First-principles data

Calculations on Mn2 Pd1 Pt1 (Pmmm) with SevenNet-0 (machine-learned potential) (remark: not the ground state) yield an enthalpy of formation of -0.28 eV atom⁻¹. With DFT (r2SCAN), we obtain for Al1 B2 In3 N6 (Cm) (at 2.5 gigapascals) a computed direct band gap of 1.034 eV.